RPBE on r2SCAN geometries predicts that scandium incorporated on the niobium sublattice (ScNb) in niobium carbide in No. 225 (remark: not checked against measurements; the ideal crystal is unstable in this method) has a solution energy (against bulk Sc and bulk Nb) of -0.66 eV.
r²SCAN gives an additional Ni atom in carbon-doped oxide (SiCOH) with one methyl per Si atom (q = -1 e, Fermi level in mid-gap, arithmetic mean over the global-minimum sites of the cells) (remark: not checked against measurements; the glass is a bond-switching model) a solution energy (against bulk Ni) of 4.74 eV and a solution energy (against a free Ni atom) of 0.15 eV.